compound	system	method	remark	C_Q(⁶⁷Zn) [MHz]	asymmetry parameter of the nuclear quadrupole interaction
non-crystalline In-Zn oxide of metal composition In:Zn = 1:5	Zn atom (bonded to 4 O; 2.52 Å from the defect) at interstitial H (charge -1; as a hydroxyl; nearest metals Zn at 2.5 Å, Zn at 2.5 Å, Zn at 2.5 Å, Zn at 2.6 Å and Zn at 3.1 Å)	r²SCAN	such values missed their lab check; a learned potential made the glass; it may ionize in a larger cell; metals trap two of the electrons, and in HSE06 such forms are almost never as stable as charge +1	-20.0	0.80